Computed values

We ran r2SCAN on a Ba atom occupying a Li lattice site (Ba_Li) in LiNbO3-type lithium metatantalate (remark: this charge state isn't settled) and found that its nearest-neighbour distance dNN of Ba (neighbour: O), charge 0 is 2.36 Å and its off-center distance of the Ba dopant, charge state 0 is 0.51 Å.
We ran DD-RSH-CAM on a Ba atom occupying a Sr lattice site (Ba_Sr) in cubic strontium titanium oxide (remark: this charge state isn't settled) and found that its nearest-neighbour distance dNN of Ba (neighbour: O), charge +2 is 2.52 Å and its off-center distance of the Ba dopant, charge state +2 is 0.10 Å.